First-principles data

At the derived from HSE06, and from the study of a defect (r2SCAN, against HSE06's band edges, with one trapped carrier's self-interaction removed) level, Li on Zn's site in PbMg4Zn14Sn3Te2O32 (C2) shows a depth of the dopant acceptor level from the nearest band edge of 1.01 eV. At the the study of adsorption in HSE06+D4 (starting from r2SCAN's structures) level, a (100)-oriented Mg2 O8 Pt1 Sn2 surface (No. 12) (slab: large) shows a HSE06-D4 adsorption energy of OH of 1.93 eV. At the r2SCAN level, RaNb2O3 (I4/mmm) shows a ΔE<sub>f</sub> of -2.34 eV atom⁻¹. At the HSE06 level, Li2 S8 V7 (No. 164) shows a calculated bandgap of 2.62 eV. According to r2SCAN+rVV10, Nb3TeS3 (P63/m) has a ΔE<sub>f</sub> of -1.00 eV atom⁻¹. At the band alignment (HSE06, as a correction to r2SCAN+rVV10) level, a (010)-oriented Br6 Pa1 Rb1 surface (No. 166) shows a lowest energy barrier for charge injection from rutile-phase TiO<sub>2</sub> with the HSE06 hybrid functional of -0.71 eV, a HSE06 valence band offset E<sub>v</sub>(rutile TiO<sub>2</sub>) − E<sub>v</sub>(material) of -0.71 eV and a CBO with respect to rutile TiO<sub>2</sub> (HSE06, lowest-energy surface) of 0.47 eV. At the B3LYP level, Cu32 N1 O31 Sc1 Sr15 (No. 25) shows a volume per atom of 15.3 A^3/atom. At the r2SCAN level, a (101)-oriented Co1 P1 Pt1 surface (No. 129) (NSP calculation) shows a surface formation energy of 1.36 J/m2. According to r2SCAN+rVV10, Cs12 F16 Hf1 Si1 Te2 (No. 123) has a magnetic moment of 0.00 Bohr magnetons per atom. At the r2SCAN+rVV10 level, Cs1 Hf10 Te4 (No. 123) shows a shear modulus μ of 30 GPa and an E-modulus of 76 GPa. At the r2SCAN+rVV10 level, RuTeS (P21/c) shows a B<sub>0</sub> of 141 GPa. According to r2SCAN, a (100)-oriented Gd1 N3 W1 surface (No. 33) has a surface formation energy of 1.31 J/m2. At the HSE06 level, Cs1 Mo3 Se3 (No. 176) shows a calculated bandgap of 0.00 eV. At the r2SCAN level, Co1 Ru2 Si1 Ti2 (No. 164) shows a density ρ of 8.02 g/cm3, a formation energy with respect to competing phases of 98 meV/atom, a crystal binding energy relative to isolated atoms of 5.96 eV atom⁻¹ and a DOS(E<sub>F</sub>) of 0.43 per eV per atom. At the r2SCAN+U level, Ga1 O3 V1 (No. 2) shows a shear modulus μ of 70 GPa and an E-modulus of 185 GPa. According to r2SCAN, Co18Au20Ge3 (I4/mmm) has a volume per atom of 14.6 A^3/atom. According to r2SCAN+rVV10, Br1 Cd8 Cu16 Mo1 Se7 Sn7 Te24 (No. 8) has a ΔE<sub>f</sub> of -0.25 eV atom⁻¹. At the HSE06 level, Ba5 Bi3 (No. 193) shows a calculated bandgap of 0.15 eV. At the r2SCAN+rVV10 level, Co2 Hf1 Mo1 Si2 (No. 11) shows a shear modulus μ of 130 GPa and an E-modulus of 327 GPa. According to r2SCAN+rVV10, Se16O31 (P1) has a B<sub>0</sub> of 31 GPa. At the r2SCAN level, a (10-12)-oriented Cu4 La1 Sr1 surface (No. 191) shows an electron work function of 3.02 eV. According to r2SCAN, O20 Sn3 Ta7 (No. 15) has a density ρ of 8.21 g/cm3, a formation energy with respect to competing phases of 67 meV/atom, a crystal binding energy relative to isolated atoms of 6.79 eV atom⁻¹ and a DOS(E<sub>F</sub>) of 0.17 per eV per atom. According to r2SCAN, the (110) surface of NiB (P42/nmc) (no spin) has a surface formation energy of 1.67 J/m2. According to HSE06, O6 V5 (No. 15) has a volume per atom of 10.2 A^3/atom. At the r2SCAN level, C3 Re4 Tc1 (No. 63) shows a shear modulus μ of 222 GPa and an E-modulus of 563 GPa. According to PBEsol, Mg2 Zr1 (No. 164) has a magnetic moment of 0.00 Bohr magnetons per atom. At the r2SCAN level, the (001) surface of Cu16Sb2Si7Se23 (P1) (remark: may be polar) shows a surface formation energy of 0.33 J/m2. At the HSE06 level, Ba1 Cu7 Hg1 In7 O16 (No. 12) shows a ΔE<sub>f</sub> of -1.23 eV atom⁻¹. According to r2SCAN+rVV10, Ba2 H1 O2 Pd1 (No. 71) has a surface energy of the most stable facet and termination of 0.51 J/m2 and a WF of the most easily formed facet in its most stable termination of 1.08 eV. At the r2SCAN level, H in an interstitial position (H<sub>i</sub>) in Cu2 Zn3 Zr1 (No. 191) shows an E<sub>bind</sub> (single H interstitial) of 0.00 eV, a lattice volume expansion due to a single hydrogen interstitial of 1.9 Å^3 and a net cell magnetic moment change ΔM for one added H atom of 0.00 μB. According to r2SCAN+rVV10, a (310)-oriented Na2 Se5 Si2 surface (No. 63) has a surface formation energy of 0.29 J/m2. At the r2SCAN level, Al5 Nb1 Si1 Ti1 (No. 123) shows a magnetic moment of 0.00 Bohr magnetons per atom.